Computed values

We ran PBE on As₂Ga₂InSb (space group P3m1, No. 156) and found that its volume is 28 Å³ per atom.